Task: estimate the r2SCAN result for CaAcZn2 in Fm-3m.
Answer: volume 27 Å³/atom

Task: estimate the r2SCAN result for In₃Ru in No. 136.
Answer: density 8.22 g/cm³, energy above competing phases -241 meV/atom and cohesive energy 3.62 eV/atom

Task: estimate the r2SCAN result for Al₁₆Fe₃Y₄ in No. 6.
Answer: density 3.87 g/cm³, energy above competing phases 93 meV/atom, cohesive energy 4.16 eV/atom and states at Fermi level 0.37 per eV per atom

Task: estimate the r2SCANh result for MoW₇Sr₂₄O₄₈ in No. 2.
Answer: calculated band gap 3.9 eV